Computed values

formula, symmetry, method, remark, net magnetic moment [μB/atom]
GaB, "Im-3, cubic", r²SCAN, -, 0.0
Ba2CaRuSb3, "Pmmm, orthorhombic", r²SCAN, -, 0.0
Rh2NbGa, "I4/mmm, tetragonal", PBEsol, -, 0.0
ZnNiRuO4, Imm2, r²SCAN+U, -, 0.0
Mo3ReO12, "Pc, monoclinic", r²SCAN+U, -, 0.0
V2CrAl, F-43m, r²SCAN, -, 0.2
K2LiAlH6, Fm-3m, r²SCAN, -, 0.0
InWN3, "P2_1, monoclinic", r²SCAN, -, 0.0
V4CrRh, Pmma, r²SCAN, -, 0.0
Ag2CdO4, "I4_1/a, tetragonal", r²SCAN, -, 0.0
W2MoN5, P31m, r²SCAN, -, 0.0
Fe3CoB3, "Cmcm, orthorhombic", r²SCAN, the magnetic order is undecided, 1.0
Ca2NiAg, "C2/m, monoclinic", r²SCAN, -, 0.0
ZrTa2C2, "P-3m1, trigonal", r²SCAN, -, 0.0
TiSnWO7, C2, r²SCAN+rVV10, -, 0.0
Li2GeS3 (lithium metathiogermanate), "Cc, monoclinic", r²SCANh, -, 0.0